DFT results

With RPBE//rev-vdW-DF2, we obtain for an adlayer of tmeda on Al-terminated NiAl(100) (1.49 nm² cell, tmeda: tetramethylethylenediamine) (remark: not checked against measurements) an average binding energy per adsorbate at 0.7 per nm², with negative meaning bound of -0.27 eV, an average binding energy per adsorbate at 1.3 per nm², with negative meaning bound of -0.03 eV and an average binding energy per adsorbate at 2.7 per nm², with negative meaning bound of 0.13 eV. Calculations on an adlayer of cod on Al/Cu-terminated η2-CuAl(001) (axes b < c < a) (1.48 nm² cell, cod: 1,5-cyclooctadiene) with rev-vdW-DF2 (remark: not checked against measurements; at best metastable in rev-vdW-DF2; a forced packing, past saturation) yield an average binding energy per adsorbate at 4.7 per nm², with negative meaning bound of 1.13 eV. With RPBE//rev-vdW-DF2, we obtain for a layer of adsorbed NO on Al-terminated D0₂₃-ZrAl$_3$(110) (A = 1.47 nm²) (remark: not checked against measurements; at best metastable in rev-vdW-DF2) an average binding energy per adsorbate at 0.7 per nm², with negative meaning bound of -2.23 eV and an average binding energy per adsorbate at 2.7 per nm², with negative meaning bound of -2.08 eV. With rev-vdW-DF2, we obtain for an adlayer of AlF on Al-terminated Ni2Al3(10-11) (1.21 nm² cell) (remark: not checked against measurements) an average binding energy per adsorbate at 0.8 per nm², with negative meaning bound of -2.02 eV, an average binding energy per adsorbate at 8.3 per nm², with negative meaning bound of -2.00 eV, an average binding energy per adsorbate at 10.8 per nm², with negative meaning bound of -1.94 eV, an average binding energy per adsorbate at 11.6 per nm², with negative meaning bound of -1.90 eV and an average binding energy per adsorbate at 12.4 per nm², with negative meaning bound of -1.83 eV. With optB88-vdW//rev-vdW-DF2, we obtain for adsorbed NO on Al/Cu-terminated θ-CuAl$_2$(101) (A = 1.41 nm²) (remark: not checked against measurements; the surface itself rearranges) an average binding energy per adsorbate at 4.3 per nm², with negative meaning bound of -3.06 eV and an average binding energy per adsorbate at 5.7 per nm², with negative meaning bound of -2.96 eV. With optB88-vdW//rev-vdW-DF2, we obtain for an adlayer of N(CH3)3 on Al/Ru-terminated RuAl(110) (1.01 nm² cell) (remark: not checked against measurements) an average binding energy per adsorbate at 1.0 per nm², with negative meaning bound of -1.16 eV and an average binding energy per adsorbate at 2.0 per nm², with negative meaning bound of -1.12 eV.